First-principles data

At the r²SCAN with HSE06 band edges level, Nb on Zr's site in CaZrGeO5 (space group P-1) (site 1a at 0 0 0, in the growth that favours it most) shows a formation energy with Fermi level in mid gap of -0.59 eV. According to r²SCAN with HSE06 band edges, a F dopant on an O site in BaZn2As2O8 (space group P21/c, no. 14) (lattice site 4e (0.44, 0.64, 0.62), growth environment where the defect forms most readily) has a formation energy with Fermi level in mid gap of 0.75 eV. At the r²SCAN with HSE06 band edges level, S on O's site in BaNb2O4 (space group Pbcm) (site 4d at 0.48 0.65 0.25, in the growth that favours it most) shows a formation energy with Fermi level in mid gap of 0.58 eV. At the r²SCAN with HSE06 band edges level, a Nb dopant on a Hf site in barium hafnium oxide (Ba3Hf2O7) (space group I4/mmm, no. 139) (Δμ at the growth limit of lowest defect ΔHf) (remark: further charges may be stable) shows a formation energy with Fermi level in mid gap of -1.14 eV. At the r²SCAN+rVV10 with HSE06 band edges level, N on O's site in Sr3GeO (space group Pnma) (in the growth that favours it most) (remark: Its formation energy is below zero at every Fermi level, so either the crystal takes up this defect in bulk, or a competing phase that would limit it isn't listed) shows a formation energy with Fermi level in mid gap of -0.56 eV. At the r²SCAN+rVV10 with HSE06 band edges level, Mn on Ga's site in Ga4SnSb2Se (space group I-42m) (in the growth that favours it most) (remark: further charges may be stable) shows a formation energy with Fermi level in mid gap of 1.32 eV. According to r²SCAN with HSE06 band edges, a Nb dopant on a Hf site in strontium hafnate (SrHfO3) (space group Pnma, no. 62) (Δμ at the growth limit of lowest defect ΔHf) (remark: further charges may be stable) has a formation energy with Fermi level in mid gap of -1.05 eV. According to r²SCAN with HSE06 band edges, a Nb dopant on a Zr site in Zr6SrO2F22 (space group P63mc, no. 186) (6c position, (x, y, z) = (0.17, 0.83, 0.38), growth chemical potentials minimizing the defect's E_form) (remark: The perfect crystal gains by a distortion that a defect or a carrier set off in another calculation, so it is probably unstable at 0 K, and these numbers are for the undistorted form) has a formation energy with Fermi level in mid gap of -0.26 eV. At the r²SCAN with HSE06 band edges level, a Mo dopant on a Nb site in barium niobium oxide (Ba4Nb2O9) (space group P63/m, no. 176) (Δμ at the growth limit of lowest defect ΔHf) (remark: further charges may be stable) shows a formation energy with Fermi level in mid gap of -0.45 eV. According to r²SCAN with HSE06 band edges, N on O's site in ZrCuSiAs-type LaZnAsO (space group P4/nmm) (in the growth that favours it most) has a formation energy with Fermi level in mid gap of 0.67 eV. According to r²SCAN+rVV10 with HSE06 band edges, a Sn dopant on an As site in As2TeSe2 (space group C2/m, no. 12) (4i site, fractional coordinates 0.12, 0, 0.43, growth regime where this defect forms most readily) has a formation energy with Fermi level in mid gap of 0.53 eV. At the r²SCAN with HSE06 band edges level, a H interstitial in Hg2P2O7·2H2O (space group P-1, no. 2) (assuming phase equilibrium with the bulk decomposition products) shows a formation energy with Fermi level in mid gap of 0.52 eV. According to r²SCAN with HSE06 band edges, a Hf-on-Sn antisite defect in SnHfSi2O7 (space group C2, no. 5) (Δμ at the growth limit of lowest defect ΔHf) (remark: further charges may be stable) has a formation energy with Fermi level in mid gap of 2.08 eV. At the r²SCAN with HSE06 band edges level, a Ba-on-Mg antisite defect in monoclinic barium magnesium disilicate (Δμ at the growth limit of lowest defect ΔHf) shows a formation energy with Fermi level in mid gap of 1.99 eV. At the r²SCAN with HSE06 band edges level, a Mo dopant on a vanadium site in calcium zirconium vanadium oxide (CaZrV2O8) (space group I-4m2, no. 119) (Wyckoff position 2b at (0, 0, 0.5), most favourable chemical potential limit for the defect) (remark: further charges may be stable) shows a formation energy with Fermi level in mid gap of -0.18 eV. According to r²SCAN with HSE06 band edges, a Nb dopant on a W site in silver indium tungstate (AgInW2O8) (space group P2/c, no. 13) (Δμ at the growth limit of lowest defect ΔHf) (remark: further charges may be stable) has a formation energy with Fermi level in mid gap of 0.54 eV.